Within HSE06 hybrid DFT, a Si₂Ge≡Si• defect at the SiO2/Si0.5Ge0.5(001) interface, Si0.5Ge0.5 pseudomorphic to Si (0.8 Å into the Si0.5Ge0.5 from interface 2, total charge 0, reaction: Si-H + HF → Si-F + H2) (remark: one path at one site in one model; not checked against measurements) is found to have a transition state (TS) energy with the non-interacting neutral passivated defect and HF gas molecule as the reference of 1.65 eV, an EFS relative to isolated neutral passivated site + HF(g) of -0.09 eV and a reaction energy at infinite separation of reactants and products of -0.72 eV.